DFT results

We ran rigid-ion Morse (force field) on TiSi2GeO8 (P-1) and found that its atomic volume is 9 A^3/atom.
When orthorhombic AgLiS (Cmcm) (-2% equibiaxial strain in (010)) is calculated with PBE+D3(BJ), the atomic volume is 17 A^3/atom.
When rhombohedral Ni<sub>3</sub>In<sub>2</sub>S<sub>2</sub> (R-3m) (uniaxially strained by -1.5% along [0001]) is calculated with PBE, the atomic volume is 16 A^3/atom.
We ran r2SCAN on rhombohedral In<sub>5</sub>N<sub>2</sub>As<sub>3</sub> (R3m) (uniaxially strained by +1.6% along [0001]) and found that its atomic volume is 23 A^3/atom.